Calculated properties

Calculations on SrGeSe3 [C2/m, #12] with HSE06 yield a calculated band gap Eg of 2.03 eV.
With PET-OMAD-S (machine-learned potential), we obtain for the point defect Mo_Ti (site 1 of 7) in Ti7WC6N2 [Pm, #6] (1 in 14) a ΔE_sub of 1.91 eV.
Calculations on the titanium copper silicide Ti2Cu3Si [P6_3/mmc, #194] with PET-OMat-S (machine-learned potential) yield a B0 of 137 GPa.
With r2SCAN, we obtain for the neutral point defect Cu_P in potassium copper phosphide K2CuP [Cmcm, #63] (32-atom cell) an average outward displacement of the defect's nearest neighbors of 0.077 angstrom and a maximum displacement of a host atom from its unrelaxed position of 0.373 angstrom.